DFT results

When Ir diffusion by exchange with a vacancy in CoSi2 (cobalt disilicide) [Fm-3m, #225] (starting pair Ir_Si–V_Si, lowest pair with Ir at Co's site, elemental or spontaneous-vacancy rich limits, no competing compounds) is calculated with DFT-r2SCAN (remark: this method missed its lab check; an upper bound; a lower path may be missing; diffusion in real samples may be far faster), the activation energy of diffusion with equilibrium vacancies (Co-rich) is 3.59 eV and the activation energy of diffusion with equilibrium vacancies (Si-rich) is 4.21 eV.
We ran optB86b-vdW on r2SCAN geometries on Os migration by the vacancy mechanism in TiN [Fm-3m] (on N's site, paired with a vacancy of N, rich limits set by the pure elements or spontaneous vacancies, ignoring other compounds) (remark: the same calculation in r2SCAN missed its lab check; diffusion in real samples may be far faster) and found that its activation energy of diffusion with equilibrium vacancies (Ti-rich) is 2.41 eV and its activation energy of diffusion with equilibrium vacancies (N-rich) is 4.93 eV.
We ran DFT-r2SCAN on Hf diffusion by exchange with a vacancy in MoN (molybdenum mononitride) [Pnma, #62] (replacing molybdenum, paired with a molybdenum vacancy, axes b < c < a, rich limits from the pure elements or spontaneous vacancy formation, competing compounds not considered) (remark: this method missed its lab check; the perfect host can distort, which makes this less sure; a structure wasn't relaxed in its final electronic state; diffusion in real samples may be far faster) and found that its activation energy of diffusion with equilibrium vacancies (Mo-rich) is 3.50 eV and its activation energy of diffusion with equilibrium vacancies (N-rich) is 2.48 eV.
We ran PBEsol on r2SCAN geometries on Cd diffusion by exchange with a vacancy in OsAl [Pm-3m, #221] (substitutional on the Os site, paired with an Os vacancy, chemical potentials limited by the elemental phases or spontaneous vacancy formation, competing compounds neglected) (remark: the same calculation in r2SCAN missed its lab check; an upper bound; diffusion in real samples may be far faster) and found that its activation energy of diffusion with equilibrium vacancies (Os-rich) is 4.27 eV and its activation energy of diffusion with equilibrium vacancies (Al-rich) is 3.57 eV.
When Fe diffusion by exchange with a vacancy in HfN (hafnium nitride) [Fm-3m, #225] (substitutional on the Hf site, paired with a Hf vacancy, chemical potentials limited by the elemental phases or spontaneous vacancy formation, competing compounds neglected) is calculated with DFT-r2SCAN (remark: this method missed its lab check; diffusion in real samples may be far faster), the activation energy of diffusion with equilibrium vacancies (Hf-rich) is 4.09 eV and the activation energy of diffusion with equilibrium vacancies (N-rich) is 3.20 eV.
We ran PBEsol on r2SCAN geometries on Zn diffusion by exchange with a vacancy in V2N (divanadium nitride) [P-31m, #162] (substitutional on the V site, paired with a V vacancy, chemical potentials limited by the elemental phases or spontaneous vacancy formation, competing compounds neglected) (remark: the same calculation in r2SCAN missed its lab check; a structure wasn't relaxed in its final electronic state; diffusion in real samples may be far faster) and found that its activation energy of diffusion with equilibrium vacancies (V-rich) is 5.57 eV and its activation energy of diffusion with equilibrium vacancies (N-rich) is 3.89 eV.
We ran optB86b-vdW on r2SCAN geometries on Ca diffusion by exchange with a vacancy in Re (rhenium) [P63/mmc, #194] (Re-site substitutional–vacancy pair, vacancy also on the Re site) (remark: the same calculation in r2SCAN missed its lab check on differences between solutes; may not be converged with the cell's size) and found that its activation energy of diffusion with equilibrium vacancies is 4.17 eV and its activation energy of diffusion at a fixed vacancy concentration is 0.83 eV.
We ran optB86b-vdW on r2SCAN geometries on Ag diffusion by exchange with a vacancy in Hf (hafnium) [P63/mmc, #194] (Hf-site substitutional–vacancy pair, vacancy also on the Hf site) (remark: the same calculation in r2SCAN missed its lab check on differences between solutes) and found that its activation energy of diffusion with equilibrium vacancies is 3.12 eV and its activation energy of diffusion at a fixed vacancy concentration is 0.79 eV.
When Y diffusion by exchange with a vacancy in TaC (tantalum carbide) [Fm-3m, #225] (substitutional on the Ta site, paired with a Ta vacancy, chemical potentials limited by the elemental phases or spontaneous vacancy formation, competing compounds neglected) is calculated with optB86b-vdW on r2SCAN geometries (remark: the same calculation in r2SCAN missed its lab check; diffusion in real samples may be far faster), the activation energy of diffusion with equilibrium vacancies (Ta-rich) is 8.57 eV and the activation energy of diffusion with equilibrium vacancies (C-rich) is 7.98 eV.
We ran PBEsol on r2SCAN geometries on Ti migration by the vacancy mechanism in Ru2Al3 [I4/mmm] (on Al's site, paired with a vacancy of Al, rich limits set by the pure elements or spontaneous vacancies, ignoring other compounds) (remark: the same calculation in r2SCAN missed its lab check; a lower, disordered structure isn't counted; an upper bound; diffusion in real samples may be far faster) and found that its activation energy of diffusion with equilibrium vacancies (Ru-rich) is 2.94 eV and its activation energy of diffusion with equilibrium vacancies (Al-rich) is 4.05 eV.
We ran optB86b-vdW on r2SCAN geometries on Y diffusion by exchange with a vacancy in Ti2AlC [P63/mmc, #194] (Al-site substitutional–vacancy pair, vacancy also on the Al site) (remark: the same calculation in r2SCAN missed its lab check; diffusion in real samples may be far faster) and found that its activation energy of diffusion with equilibrium vacancies (against bulk Al) is 3.83 eV.
We ran PBEsol on r2SCAN geometries on Ca diffusion by exchange with a vacancy in NiAl (nickel monoaluminide) [Pm-3m, #221] (starting pair Ca_Ni–V_Ni, lowest pair with Ca at Al's site, elemental or spontaneous-vacancy rich limits, no competing compounds) (remark: the same calculation in r2SCAN missed its lab check; may not be converged with the cell's size; an upper bound; diffusion in real samples may be far faster) and found that its activation energy of diffusion with equilibrium vacancies (Ni-rich) is 3.65 eV and its activation energy of diffusion with equilibrium vacancies (Al-rich) is 2.53 eV.
When vanadium diffusion by exchange with a vacancy in TiSi2 (titanium disilicide) [Cmcm, #63] (Ti-site substitution plus Ti vacancy, a < c < b cell convention, element-rich limits at the elemental phases or spontaneous vacancy onset, ignoring other compounds) is calculated with RPBE on r2SCAN geometries (remark: the same calculation in r2SCAN missed its lab check; an upper bound; diffusion in real samples may be far faster), the activation energy of diffusion with equilibrium vacancies (Ti-rich) is 6.82 eV and the activation energy of diffusion with equilibrium vacancies (Si-rich) is 5.44 eV.
When Ni diffusion by exchange with a vacancy in Os (osmium) [P63/mmc, #194] (Os-site substitutional–vacancy pair, vacancy also on the Os site) is calculated with DFT-r2SCAN (remark: this method missed its lab check on differences between solutes), the activation energy of diffusion with equilibrium vacancies is 5.87 eV and the activation energy of diffusion at a fixed vacancy concentration is 2.60 eV.
When In diffusion by exchange with a vacancy in VN (vanadium nitride) [P-6m2, #187] (solute In substituted for N plus an N vacancy as the starting pair, whose minimum-energy configuration has In on the V site, rich conditions bounded by the pure elements or by vacancies forming spontaneously, ignoring competing phases) is calculated with PBEsol on r2SCAN geometries (remark: the same calculation in r2SCAN missed its lab check; a structure wasn't relaxed in its final electronic state; an upper bound; diffusion in real samples may be far faster), the activation energy of diffusion with equilibrium vacancies (V-rich) is 3.59 eV and the activation energy of diffusion with equilibrium vacancies (N-rich) is 6.35 eV.
When Pd migration by the vacancy mechanism in MoSi2 [I4/mmm] (on Si's site, paired with a vacancy of Si, rich limits set by the pure elements or spontaneous vacancies, ignoring other compounds) is calculated with optB86b-vdW on r2SCAN geometries (remark: the same calculation in r2SCAN missed its lab check; may not be converged with the cell's size; an upper bound; diffusion in real samples may be far faster), the activation energy of diffusion with equilibrium vacancies (Mo-rich) is 2.36 eV and the activation energy of diffusion with equilibrium vacancies (Si-rich) is 3.04 eV.
We ran optB86b-vdW on r2SCAN geometries on K diffusion by exchange with a vacancy in Pd2Si (palladium silicide) [P-62m, #189] (substitutional on the Pd site, paired with a Pd vacancy, chemical potentials limited by the elemental phases or spontaneous vacancy formation, competing compounds neglected) (remark: the same calculation in r2SCAN missed its lab check; diffusion in real samples may be far faster) and found that its activation energy of diffusion with equilibrium vacancies (Pd-rich) is 2.39 eV and its activation energy of diffusion with equilibrium vacancies (Si-rich) is 1.38 eV.
We ran optB86b-vdW on r2SCAN geometries on Os diffusion by exchange with a vacancy in Ni2Al3 [P-3m1, #164] (substitutional on the Al site, paired with an Al vacancy, chemical potentials limited by the elemental phases or spontaneous vacancy formation, competing compounds neglected) (remark: the same calculation in r2SCAN missed its lab check; diffusion in real samples may be far faster) and found that its activation energy of diffusion with equilibrium vacancies (Ni-rich) is 3.03 eV and its activation energy of diffusion with equilibrium vacancies (Al-rich) is 4.06 eV.
We ran DFT-r2SCAN on Rh diffusion by exchange with a vacancy in Ag (silver) [Fm-3m, #225] (Ag-site substitutional–vacancy pair, vacancy also on the Ag site) (remark: this method missed its lab check on differences between solutes) and found that its activation energy of diffusion with equilibrium vacancies is 2.10 eV and its activation energy of diffusion at a fixed vacancy concentration is 1.26 eV.
When Y diffusion by exchange with a vacancy in W (tungsten) [Im-3m, #229] (W-site substitutional–vacancy pair, vacancy also on the W site) is calculated with PBEsol on r2SCAN geometries (remark: the same calculation in r2SCAN missed its lab check on differences between solutes), the activation energy of diffusion with equilibrium vacancies is 4.86 eV and the activation energy of diffusion at a fixed vacancy concentration is 1.44 eV.
We ran DFT-r2SCAN on Ca diffusion by exchange with a vacancy in WSi2 (tungsten disilicide) [I4/mmm, #139] (substitutional on the Si site, paired with a Si vacancy, chemical potentials limited by the elemental phases or spontaneous vacancy formation, competing compounds neglected) (remark: this method missed its lab check; may not be converged with the cell's size; diffusion in real samples may be far faster) and found that its activation energy of diffusion with equilibrium vacancies (W-rich) is 2.07 eV and its activation energy of diffusion with equilibrium vacancies (Si-rich) is 2.54 eV.
We ran optB86b-vdW on r2SCAN geometries on Sb migration by the vacancy mechanism in HfC [Fm-3m] (on Hf's site, paired with a vacancy of Hf, rich limits set by the pure elements or spontaneous vacancies, ignoring other compounds) (remark: the same calculation in r2SCAN missed its lab check; a lower path may be missing; diffusion in real samples may be far faster) and found that its activation energy of diffusion with equilibrium vacancies (Hf-rich) is 11.51 eV and its activation energy of diffusion with equilibrium vacancies (C-rich) is 10.09 eV.
When Os diffusion by exchange with a vacancy in NbAl3 (niobium trialuminide) [I4/mmm, #139] (substitutional on the Al site, paired with an Al vacancy, chemical potentials limited by the elemental phases or spontaneous vacancy formation, competing compounds neglected) is calculated with RPBE on r2SCAN geometries (remark: the same calculation in r2SCAN missed its lab check; diffusion in real samples may be far faster), the activation energy of diffusion with equilibrium vacancies (Nb-rich) is 2.65 eV and the activation energy of diffusion with equilibrium vacancies (Al-rich) is 3.21 eV.
When Rh migration by the vacancy mechanism in MoP [P-6m2] (on Mo's site, paired with a vacancy of Mo, rich limits set by the pure elements or spontaneous vacancies, ignoring other compounds) is calculated with DFT-r2SCAN (remark: this method missed its lab check; diffusion in real samples may be far faster), the activation energy of diffusion with equilibrium vacancies (Mo-rich) is 5.88 eV and the activation energy of diffusion with equilibrium vacancies (P-rich) is 4.46 eV.
We ran RPBE on r2SCAN geometries on K diffusion by exchange with a vacancy in ZrC (zirconium carbide) [Fm-3m, #225] (substitutional on the Zr site, paired with a Zr vacancy, chemical potentials limited by the elemental phases or spontaneous vacancy formation, competing compounds neglected) (remark: the same calculation in r2SCAN missed its lab check; a lower path may be missing; diffusion in real samples may be far faster) and found that its activation energy of diffusion with equilibrium vacancies (Zr-rich) is 6.86 eV and its activation energy of diffusion with equilibrium vacancies (C-rich) is 5.98 eV.
When Co diffusion by exchange with a vacancy in RhSi (rhodium silicide) [Pnma, #62] (at a Rh lattice site with a paired Rh vacancy, cell axes ordered b < a < c, rich limits bounded by the pure elements or by spontaneously forming vacancies, no competing compounds included) is calculated with DFT-r2SCAN (remark: this method missed its lab check; an upper bound; diffusion in real samples may be far faster), the activation energy of diffusion with equilibrium vacancies (Rh-rich) is 5.54 eV and the activation energy of diffusion with equilibrium vacancies (Si-rich) is 3.85 eV.
When Re migration by the vacancy mechanism in RuSi [Pm-3m] (on Si's site, paired with a vacancy of Si, rich limits set by the pure elements or spontaneous vacancies, ignoring other compounds) is calculated with optB86b-vdW on r2SCAN geometries (remark: the same calculation in r2SCAN missed its lab check; may not be converged with the cell's size; diffusion in real samples may be far faster), the activation energy of diffusion with equilibrium vacancies (Ru-rich) is 1.56 eV and the activation energy of diffusion with equilibrium vacancies (Si-rich) is 2.16 eV.
When Mg migration by the vacancy mechanism in MoC [P-6m2] (on Mo's site, paired with a vacancy of Mo, rich limits set by the pure elements or spontaneous vacancies, ignoring other compounds) is calculated with RPBE on r2SCAN geometries (remark: the same calculation in r2SCAN missed its lab check; diffusion in real samples may be far faster), the activation energy of diffusion with equilibrium vacancies (Mo-rich) is 7.94 eV and the activation energy of diffusion with equilibrium vacancies (C-rich) is 7.57 eV.
We ran optB86b-vdW on r2SCAN geometries on Ge diffusion by exchange with a vacancy in PtAl2 (platinum dialuminide) [Fm-3m, #225] (substitutional on the Al site, paired with an Al vacancy, chemical potentials limited by the elemental phases or spontaneous vacancy formation, competing compounds neglected) (remark: the same calculation in r2SCAN missed its lab check; diffusion in real samples may be far faster) and found that its activation energy of diffusion with equilibrium vacancies (Pt-rich) is 1.96 eV and its activation energy of diffusion with equilibrium vacancies (Al-rich) is 3.29 eV.
When Bi diffusion by exchange with a vacancy in TiSi (titanium monosilicide) [Pnma, #62] (replacing silicon, paired with a silicon vacancy, axes b < c < a, rich limits from the pure elements or spontaneous vacancy formation, competing compounds not considered) is calculated with PBEsol on r2SCAN geometries (remark: the same calculation in r2SCAN missed its lab check; an upper bound; diffusion in real samples may be far faster), the activation energy of diffusion with equilibrium vacancies (Ti-rich) is 3.83 eV and the activation energy of diffusion with equilibrium vacancies (Si-rich) is 5.54 eV.
When Sn diffusion by exchange with a vacancy in ScAl [Pm-3m, #221] (starting pair Sn_Sc–V_Sc, lowest pair with Sn at Al's site, elemental or spontaneous-vacancy rich limits, no competing compounds) is calculated with DFT-r2SCAN (remark: this method missed its lab check; the whole cell distorts, so it may depend on the cell's size; may not be converged with the cell's size; an upper bound; diffusion in real samples may be far faster), the activation energy of diffusion with equilibrium vacancies (Sc-rich) is 2.14 eV and the activation energy of diffusion with equilibrium vacancies (Al-rich) is 1.15 eV.
We ran optB86b-vdW on r2SCAN geometries on Zr migration by the vacancy mechanism in Mo3Al [Pm-3n] (on Mo's site, paired with a vacancy of Mo, rich limits set by the pure elements or spontaneous vacancies, ignoring other compounds) (remark: the same calculation in r2SCAN missed its lab check; an upper bound; diffusion in real samples may be far faster) and found that its activation energy of diffusion with equilibrium vacancies (Mo-rich) is 6.38 eV and its activation energy of diffusion with equilibrium vacancies (Al-rich) is 6.07 eV.